First-principles data

| Formula | Symmetry | System | Theory | Isotropic HFCC for ¹³C [MHz] | ¹³C anisotropic hyperfine parameter b (A∥ = a + 2b) [MHz] | Voronoi atomic spin population ρ [electrons] |
|---|---|---|---|---|---|---|
| 4H-silicon carbide | #186 | B_C defect, 4H polytype, charge 0, spin 1/2, on the quasi-cubic site of C, about C1 symmetry, nucleus: C with 4 Si at 1.89 to 1.91 Å, 3.06 Å from the atom with the most spin, mean of 2 alike | PBEsol on HSE06 geometries | 10.2 | 9.17 | 0.085 |